First-principles data

According to B2GP-PLYP-D3(BJ)//ωB97X-D3(BJ), the gas-phase DEA channel AuCl(PF3) + e⁻ → AuCl⁻ + PF3 (remark: not checked against measurements) has a thermochemical reaction threshold ΔE(0 K) of 0.33 eV.
At the ωB97M-V//ωB97X-D3(BJ) level, the gas-phase electron-impact dissociative ionization Mo(CO)4(PH3) + e⁻ → PH3⁺ + Mo(CO)4 + 2e⁻ (remark: not checked against measurements) shows a thermochemical reaction threshold ΔE(0 K) of 11.12 eV.
According to CCSD(T)//ωB97X-D3(BJ), Br⁻ formation from gaseous ZrBr2 by electron-induced ion-pair dissociation, leaving ZrBr⁺ (remark: not checked against measurements) has a thermochemical reaction threshold ΔE(0 K) of 7.97 eV.
According to ωB97M-V//ωB97X-D3(BJ), the gas-phase DEA reaction MoCl(OH) + e⁻ → Mo(OH) + Cl⁻ (remark: not checked against measurements) has a thermochemical reaction threshold ΔE(0 K) of 0.68 eV.
According to r²SCAN-D4//ωB97X-D3(BJ), electron-impact cracking of CH3OO gas to O2⁺ + CH3 + 2e⁻ (parent molecule: methylperoxyl radical) (remark: not checked against measurements) has a thermochemical reaction threshold ΔE(0 K) of 13.52 eV.
According to B2GP-PLYP-D3(BJ)//ωB97X-D3(BJ), the gas-phase dissociative ionization e⁻ + Zn(iBu) → Zn⁺ + iBu + 2 e⁻ (remark: not checked against measurements) has a thermochemical reaction threshold ΔE(0 K) of 9.82 eV.
According to r²SCAN-D4//ωB97X-D3(BJ), electron-impact cracking of CF3CF=CH2 gas to F⁺ + CF3CCH2 + 2e⁻ (parent molecule: 2,3,3,3-tetrafluoropropene) has a thermochemical reaction threshold ΔE(0 K) of 22.66 eV.
According to PBE0-D3(BJ)//ωB97X-D3(BJ), the gas-phase dissociative ionization e⁻ + SiF3(NHtBu) → SiF2(NHtBu) + F⁺ + 2 e⁻ (remark: not checked against measurements) has a thermochemical reaction threshold ΔE(0 K) of 24.18 eV.